- rhombohedral TaV₂N₃ [No. 155]: PBEsol+DMFT largest local d moment surviving at long times in the paramagnet 0.063 μ_B, largest instantaneous d-electron local moment 1.667 μ_B, effective mass enhancement 1.204
- FeIr6Pt [P4/mmm], neutral Pt vacancy, 32-atom cell: r²SCAN mean density of states in a window of roughly ±0.4 eV centred on EF 1.059 states/eV per atom, spin polarisation of the electronic states near the Fermi level 11.12 %, largest local magnetic moment (spin contribution) 3.316 μ_B
- CrNi4 [I4/m]: r²SCAN a-axis lattice constant 5.520 Å, unit-cell parameter c 3.440 Å, crystallographic density Dx 9.086 g/cc, average nearest-neighbor distance ⟨dNN⟩ 2.438 Å, minimum interatomic distance 2.437 Å
- Li5CrCl8 [Cmmm]: PBEsol+SOC largest local magnetic moment (spin contribution) 2.858 μ_B, highest atom-resolved orbital moment mL in absolute value 0.021 μ_B
- hexagonal Co₅Ni [No. 189], (101̄0) surface, film 3.7 angstroms in thickness: HSE (remark: doubtful: the run may have ended in a false, metastable or unconverged electronic or spin state) net magnetic moment μ 1.85 μB per atom
- tetragonal Sr₄As₂Te [No. 141], Te(As)⁰ center, 28-atom cell, chemical potentials of the pure elements: r²SCAN+rVV10 ΔEf -0.18 eV
- orthorhombic La₅Pt₂Sn [No. 69], V(La)⁰ center (site 1 of 3), 32-atom cell, chemical potentials of the pure elements: rev-vdW-DF2 (remark: doubtful: it includes the strain energy of another functional's geometry) ΔEf 1.15 eV
- Ca4Cu [Pm-3m], Li substituting for Cu, 1 in 8: r²SCAN a-axis lattice constant 5.732 Å, average bond length at the dopant site (6 nearest neighbors) 2.973 Å, atomic volume change ΔΩ/Ω0 1.569 %
- trigonal NbWCo₄ [No. 164], Hᵢ⁰ center, 36-atom cell, chemical potentials of the pure elements: r²SCAN ΔEf 0.23 eV
- trigonal RbKNaSb [No. 164], (101̄0) surface, film 9.7 angstroms in thickness: GGA-PBEsol computed Eg 0.15 eV
- orthorhombic BaCaZnTe₃ [No. 63], V(Te)⁰ center (6-fold site), 36-atom cell, chemical potentials of the pure elements: r²SCAN+D3(BJ)-ATM+SOC (remark: doubtful: it includes the strain energy of another functional's geometry) ΔEf 3.45 eV
- rhombohedral ScAl₂GaO₆ [No. 146]: GGA-PBEsol electron band mass 0.44 m₀